Computed values

1. Mg$_2$Rh$_3$Sn (#65): r2SCAN Rh-4d N(E$_F$) per eV per Rh atom 0.36, Sn-5s N(E$_F$) per eV per Sn atom 0.024, Sn-5p N(E$_F$) per eV per Sn atom 0.14
2. Ti2NbIr (P42/mmc): r2SCAN Ti-projected spin moment magnitude from a calculation with spin-orbit coupling 0.34 μB
3. NbSe3 (P21/m): r2SCAN+rVV10 C$_{11}$ 183 GPa, C$_{12}$ 25.9 GPa, C$_{13}$ 17.1 GPa, C$_{22}$ 170 GPa, C$_{23}$ 21.0 GPa, C$_{33}$ 64.5 GPa
4. In$_4$La$_{15}$Sn (#123): r2SCAN formation energy per atom -0.4 eV/atom
5. Sc4GaC2Bi (P-6m2): r2SCAN wavelength of the reflectance dip 400 nm, minimum reflectance of the dip 36 %
6. F$_6$HgKPd (#5): HSE06 calculated E$_g$ 3.1 eV
7. PdRh$_4$V$_5$ (#123): r2SCAN magnetization M 0.0 μ_B/atom
8. Ga$_2$MnNi$_3$ (#123): r2SCAN modulus of the gallium nuclear quadrupole coupling e²Qq/h 5.33 MHz, highest-frequency Ga NQR line 2.66 MHz